Simulation summary

ZrAl2BaO6 [P4/mmm, no. 123] by PBEsol -> hole eff. mass (directional harmonic avg.) 1.958 m_e
ordered Sn0.5Si0.5O2 [Cc, no. 9], under uniaxial strain of +2.4% in the [010] direction, other dimensions fixed by PBEsol (remark: doubtful) -> hole eff. mass (directional harmonic avg.) 4.149 m_e
GaPO4 (gallium phosphate) [I-4, no. 82], uniaxial [110] strain of +3.6% by rSCAN (remark: doubtful) -> hole eff. mass (directional harmonic avg.) 4.948 m_e
ordered Al0.5In1.5O3 [R3, no. 146], biaxial ε_∥ = -2%, (10-10) plane by PBE (remark: doubtful) -> hole eff. mass (directional harmonic avg.) 2.125 m_e
Sc2GeSiO7 [Cm] by PBEsol (remark: doubtful) -> hole eff. mass (directional harmonic avg.) 2.946 m_e
beta-NaFeO2-type magnesium silicon nitride, biaxial ε_∥ = +2%, (010) plane by r2SCAN -> hole eff. mass (directional harmonic avg.) 1.462 m_e, strain energy 8.130 meV per atom, direction-averaged in-plane stress σ_ip (positive for tension) 6.169 GPa
TiSnSrBaO6 [Pmmm, no. 47] by PBEsol -> hole eff. mass (directional harmonic avg.) 1.141 m_e
ordered Hf0.5Zr0.5O2 [R-3m, no. 166], at the lattice parameters of HfTiO4 by PBEsol -> hole eff. mass (directional harmonic avg.) 0.695 m_e
InSc2Y3N6 [P2/m, no. 10], uniaxial [100] strain of +0.75% by PBEsol -> hole eff. mass (directional harmonic avg.) 0.450 m_e, strain energy 0.615 meV per atom, tension-positive uniaxial stress 2.139 GPa
TaYLi4O6 [C2, no. 5], under uniaxial strain of +2.4% in the [100] direction, other dimensions fixed by PBEsol -> hole eff. mass (directional harmonic avg.) 1.701 m_e, strain energy 2.142 meV per atom, tension-positive uniaxial stress 3.262 GPa
rutile titanium dioxide [P42/mnm, no. 136], +3.6% [110]/[001] shear strain by WC -> hole eff. mass (directional harmonic avg.) 3.120 m_e [measured: unstrained TiO2 (anatase, I41/amd): hole mass = 0.8 m_e (298 K)]
Sn2Cs2Cl3Br3 [P4mm, no. 99] by PBE+D3 -> hole eff. mass (directional harmonic avg.) 0.059 m_e, energy difference ΔE with respect to the P-4m2 ordered configuration -1.775 meV per atom
Ge3Hf3N8 [P-6, no. 174] by PBE -> hole eff. mass (directional harmonic avg.) 1.343 m_e
ordered In0.5Al0.5Se [Cm, no. 8] by GLLB-SC -> hole eff. mass (directional harmonic avg.) 0.389 m_e
InAl2BN4 [P3m1] by LDA -> hole eff. mass (directional harmonic avg.) 0.733 m_e
Hf2SSe3 [P3m1] by LDA -> hole eff. mass (directional harmonic avg.) 0.240 m_e
TaVO5 [Pm] by PBE -> hole eff. mass (directional harmonic avg.) 2.015 m_e
HfCSi4N8 [Pm] by PBEsol -> hole eff. mass (directional harmonic avg.) 1.192 m_e
CaCl2 [Fm-3m] by RPBE -> hole eff. mass (directional harmonic avg.) 1.062 m_e
Mo3WS6Se2 [Cm, no. 8], pressure: 1.5 GPa by r2SCAN+D3(BJ) -> hole eff. mass (directional harmonic avg.) 0.709 m_e
Ti3Lu4O12 [R-3, no. 148], biaxial ε_∥ = -1%, (0001) plane by r2SCAN (remark: doubtful) -> hole eff. mass (directional harmonic avg.) 1.018 m_e
IrP2 (iridium diphosphide) [P21/c, no. 14] by LDA (remark: doubtful) -> hole eff. mass (directional harmonic avg.) 0.444 m_e
In5P4As [R3m], +6.75% shear strain between [0001] and [1-100] by LAK -> hole eff. mass (directional harmonic avg.) 0.194 m_e, strain energy 11.05 meV per atom, stress in shear 1.927 GPa
GeBi2Te4, ultrathin sheet, +2% uniaxial strain along the shortest lattice vector, other dimensions fixed by PBEsol -> hole eff. mass (directional harmonic avg.) 0.629 m_e, strain energy 2.131 meV per atom, uniaxial membrane stress (negative in compression) 1.653 N/m